DFT-PBEsol predicts that FeAuSb4 (P2/m) (-1.5% biaxial strain in the (001) plane) has a density of states N(E) averaged over approximately E$_{F}$ ± 0.2 eV of 0.437 states/eV per atom, an elastic strain energy of 6.217 meV/atom and a mean in-plane normal stress in the tension-positive convention of -3.055 GPa.
DFT-PBEsol gives tricobalt nitride (P6$_{3}$22, #182) ((10$\bar{1}$0) in-plane biaxial strain of +1.6%) a density of states N(E) averaged over approximately E$_{F}$ ± 0.2 eV of 1.215 states/eV per atom, a spin polarisation near the Fermi level of -46.81 %, a largest on-site spin moment of 0.880 Bohr magnetons, an elastic strain energy of 5.732 meV/atom and a mean in-plane normal stress in the tension-positive convention of 6.089 GPa.
rev-vdW-DF2 predicts that titanium tritelluride (P2$_{1}$/m, #11) (under uniaxial strain of +3% in the [100] direction) has a density of states N(E) averaged over approximately E$_{F}$ ± 0.2 eV of 0.408 states/eV per atom and a uniaxial stress (tension positive) of 2.444 GPa.
PBEsol+SOC gives FeCo$_{4}$Pt (P6/mmm, #191) a density of states N(E) averaged over approximately E$_{F}$ ± 0.2 eV of 0.831 states/eV per atom, a largest on-site spin moment of 2.678 Bohr magnetons and a maximum magnitude of the site-projected orbital moment of 0.078 Bohr magnetons.
WC predicts that Co$_{2}$TiSi$_{2}$ (I4/mmm, #139) has a density of states N(E) averaged over approximately E$_{F}$ ± 0.2 eV of 0.547 states/eV per atom.
DFT (r2SCAN) gives Hf$_{3}$Zr$_{2}$N$_{4}$ (C2/m, #12) (at p = 5 GPa) a density of states N(E) averaged over approximately E$_{F}$ ± 0.2 eV of 0.335 states/eV per atom.
DFT-PBEsol predicts that YGa2Sb (P4/mmm) has a density of states N(E) averaged over approximately E$_{F}$ ± 0.2 eV of 0.331 states/eV per atom.
DFT (r2SCAN) predicts that Cd3Ni4Si (P4/mmm) (at 9 GPa) has a density of states N(E) averaged over approximately E$_{F}$ ± 0.2 eV of 0.374 states/eV per atom.
DFT (LDA) gives Co$_{2}$Ga$_{2}$Se$_{5}$ (P$\bar{3}$m1, #164) (remark: doubtful) a density of states N(E) averaged over approximately E$_{F}$ ± 0.2 eV of 0.544 states/eV per atom.
HSE12s predicts that FePt$_{3}$Cd$_{2}$ (P4/mmm, #123) has a density of states N(E) averaged over approximately E$_{F}$ ± 0.2 eV of 0.195 states/eV per atom, a spin polarisation near the Fermi level of -4.22 % and a largest on-site spin moment of 3.899 Bohr magnetons.
DFT (r2SCAN) predicts that Ir$_{7}$Ga (Fm$\bar{3}$m, #225) has a density of states N(E) averaged over approximately E$_{F}$ ± 0.2 eV of 0.740 states/eV per atom.
SCAN gives ZrTiTa2N4 (Pmm2) a density of states N(E) averaged over approximately E$_{F}$ ± 0.2 eV of 0.335 states/eV per atom.
vdW-DF-cx gives Ti$_{2}$Co$_{3}$Ag$_{2}$ (R3m, #160) a density of states N(E) averaged over approximately E$_{F}$ ± 0.2 eV of 1.207 states/eV per atom, a spin polarisation near the Fermi level of -25.45 % and a largest on-site spin moment of 1.813 Bohr magnetons.
DFT (r2SCAN) gives ordered Nb$_{3}$In$_{0.5}$Ga$_{0.5}$ (Pm$\bar{3}$, #200) (under uniaxial strain of -1.2% in the [111] direction) (remark: doubtful: the cells may differ in a second way, such as a distortion that only some of them made, so their differences needn't come from the stated change) a density of states N(E) averaged over approximately E$_{F}$ ± 0.2 eV of 1.300 states/eV per atom and an elastic strain energy of 0.063 meV/atom.
BLYP predicts that Nb$_{3}$Au$_{4}$ (I4/mmm, #139) has a density of states N(E) averaged over approximately E$_{F}$ ± 0.2 eV of 0.756 states/eV per atom.
TM gives Ga$_{2}$SSe$_{2}$ (P$\bar{3}$m1, #164) a density of states N(E) averaged over approximately E$_{F}$ ± 0.2 eV of 0.243 states/eV per atom.
rev-vdW-DF2 predicts that Sn2ReS3Se3 (Cm) has a density of states N(E) averaged over approximately E$_{F}$ ± 0.2 eV of 0.235 states/eV per atom.
DFT-PBEsol predicts that FeNi2Ga (P4/mmm) (at 5 GPa) has a density of states N(E) averaged over approximately E$_{F}$ ± 0.2 eV of 0.891 states/eV per atom, a mean Fermi speed of 1.987 10⁵ m/s, a spin polarisation near the Fermi level of -75.43 %, a largest on-site spin moment of 2.353 Bohr magnetons, a spin-orbit-induced magnetic anisotropy energy (positive for an easy axis) of 0.072 meV/atom and a MCA energy density (+ easy axis, − easy plane) of 1.051 MJ/m³.
vdW-DF2 predicts that Nb$_{3}$Te$_{2}$ (I4/mmm, #139) (under uniaxial strain of +0.75% in the [110] direction) has a density of states N(E) averaged over approximately E$_{F}$ ± 0.2 eV of 0.500 states/eV per atom.
DFT (r2SCAN) gives TiRh$_{4}$Zn$_{2}$Ge (P4/mmm, #123) (+2% (001) biaxial strain, out-of-plane dimension fixed) a density of states N(E) averaged over approximately E$_{F}$ ± 0.2 eV of 0.327 states/eV per atom, an elastic strain energy of 14.97 meV/atom and a mean in-plane normal stress in the tension-positive convention of 8.243 GPa.
DFT (r2SCAN) predicts that In3AlN2As2 (Pmm2) (on the lattice of In3AlN2P2) has a density of states N(E) averaged over approximately E$_{F}$ ± 0.2 eV of 0.111 states/eV per atom.
hybrid DFT (HSE06) gives RuAu$_{4}$Cu$_{3}$ (Pmmm, #47) a density of states N(E) averaged over approximately E$_{F}$ ± 0.2 eV of 0.262 states/eV per atom.
rMS-RPBEl predicts that ω-titanium (under uniaxial strain of +1% in the [0001] direction) (remark: doubtful: the average over energy may be far from the value at the Fermi level itself, and can even change the other way) has a density of states N(E) averaged over approximately E$_{F}$ ± 0.2 eV of 0.879 states/eV per atom.
DFT (r2SCAN) gives Ti$_{2}$Co$_{2}$In (P4/mbm, #127) a density of states N(E) averaged over approximately E$_{F}$ ± 0.2 eV of 0.743 states/eV per atom.